DFT (r2SCAN) predicts that K migration by the vacancy mechanism in Al (Fm-3m) (on Al's site, paired with a vacancy of Al) has a magnetic moment of K in the lowest-energy state of 0 μ_B, a ground-state relaxation volume of 19.0 Å3 and a shortest K-Al distance in the lowest-energy state of 2.84 Å.